OZr2 (space group Pnnm) by optB86b-vdW -> density of states within about 0.2 eV of the Fermi level 0.468 states/eV per atom
CoGe2HfSi2 (space group R3m) by DFT-PBEsol -> density of states within about 0.2 eV of the Fermi level 0.270 states/eV per atom, shear modulus (Hill average) 71.34 GPa, Young's modulus (Hill average) 182.7 GPa, elastic constant C11 202.0 GPa, elastic constant C12 107.6 GPa, elastic constant C13 85.45 GPa
B32 lithium aluminide, +2.25% biaxial (110) strain at constant perpendicular cell length by rev-vdW-DF2 -> density of states within about 0.2 eV of the Fermi level 0.188 states/eV per atom, mean Fermi velocity 5.612 10⁵ m/s, energy relative to the unstrained cell 5.924 meV/atom, mean in-plane stress, positive in tension 2.517 GPa
VW3 (space group Immm), using the TaW3 cell parameters by LAK -> density of states within about 0.2 eV of the Fermi level 0.405 states/eV per atom, mean Fermi velocity 6.239 10⁵ m/s
AuNi2Pt3 (space group P4/mmm) by HISS -> density of states within about 0.2 eV of the Fermi level 0.305 states/eV per atom, spin polarisation near the Fermi level -22.10 %, largest spin moment on one atom 1.445 μB
AgF6Te (space group Fm-3m) by DFT-HSE06 -> density of states within about 0.2 eV of the Fermi level 0.206 states/eV per atom, shear modulus (Hill average) 7.29 GPa, Young's modulus (Hill average) 20.05 GPa, elastic constant C11 55.84 GPa, elastic constant C12 12.38 GPa, elastic constant C44 2.75 GPa
Mo3V (space group Fm-3m) by WC -> density of states within about 0.2 eV of the Fermi level 0.549 states/eV per atom, mean Fermi velocity 6.404 10⁵ m/s
Cu4SSeTe2 (space group P3m1), +2% isotropic strain within the (10-10) plane by DFT-r2SCAN -> density of states within about 0.2 eV of the Fermi level 0.726 states/eV per atom, energy relative to the unstrained cell 3.564 meV/atom, mean in-plane stress, positive in tension 1.328 GPa
In2IrMg4Pd (space group P-6m2), using the Mg4IrNiIn2 cell parameters by DFT-PBEsol -> density of states within about 0.2 eV of the Fermi level 0.487 states/eV per atom
CCr2P2 (space group R-3m) by vdW-DF3-opt2 -> density of states within about 0.2 eV of the Fermi level 0.851 states/eV per atom
Hf6PtAl2 (space group P-62m), at 8 GPa by LAK -> density of states within about 0.2 eV of the Fermi level 0.640 states/eV per atom
AgTi4 (space group I4/mmm) by DFT-r2SCAN -> density of states within about 0.2 eV of the Fermi level 1.216 states/eV per atom
TaIrZn (space group Imm2), on the lattice of TaIrAu by DFT-r2SCAN -> density of states within about 0.2 eV of the Fermi level 0.673 states/eV per atom, mean Fermi velocity 3.890 10⁵ m/s, Drude plasma energy (mean over directions) 4.444 eV, resistivity times mean free path, ρλ (mean over directions) 11.14 10⁻¹⁶ Ω m²
CuRhScZr (space group F-43m), under an applied pressure of 3 GPa by DFT-HSE06 -> density of states within about 0.2 eV of the Fermi level 0.567 states/eV per atom, mean Fermi velocity 4.874 10⁵ m/s
Si7Sn (space group P3m1), -1.6% [1-100] uniaxial strain by GFN1-xTB (tight binding) -> density of states within about 0.2 eV of the Fermi level 0.109 states/eV per atom, energy relative to the unstrained cell 1.907 meV/atom, uniaxial stress, positive in tension -1.540 GPa
1T-palladium diselenide (space group P-3m1), under an applied pressure of 20 GPa by r2SCAN-L -> density of states within about 0.2 eV of the Fermi level 0.412 states/eV per atom, mean Fermi velocity 6.248 10⁵ m/s
MoPtRhW (space group Pmmm) by DFT-r2SCAN -> density of states within about 0.2 eV of the Fermi level 0.650 states/eV per atom, mean Fermi velocity 4.521 10⁵ m/s, Drude plasma energy (mean over directions) 6.331 eV, resistivity times mean free path, ρλ (mean over directions) 8.450 10⁻¹⁶ Ω m²
GaPd2Sc (space group P4/mmm) by HSE12 -> density of states within about 0.2 eV of the Fermi level 0.338 states/eV per atom, mean Fermi velocity 7.383 10⁵ m/s
AuSi (space group Pnma), using the AuAl cell parameters by TPSS -> density of states within about 0.2 eV of the Fermi level 0.371 states/eV per atom
CuLiTi4 (space group Cmmm) by DFT-r2SCAN -> density of states within about 0.2 eV of the Fermi level 0.671 states/eV per atom
MoN (molybdenum mononitride) (space group P6_3/mmc), -2.4% isotropic strain within the (10-10) plane by DFT-r2SCAN -> density of states within about 0.2 eV of the Fermi level 0.356 states/eV per atom, energy relative to the unstrained cell 29.16 meV/atom, mean in-plane stress, positive in tension -20.03 GPa
Cs2KPdCl5F (space group Cm), on the lattice of Rb2KPdCl5F by r2SCAN+SOC (remark: doubtful: the average over energy may be far from the value at the Fermi level itself, and can even change the other way) -> density of states within about 0.2 eV of the Fermi level 0.517 states/eV per atom
SrRhP (space group P-6m2) by AM05 -> density of states within about 0.2 eV of the Fermi level 0.849 states/eV per atom
AsCuNi (space group P4/nmm) by GAM -> density of states within about 0.2 eV of the Fermi level 0.676 states/eV per atom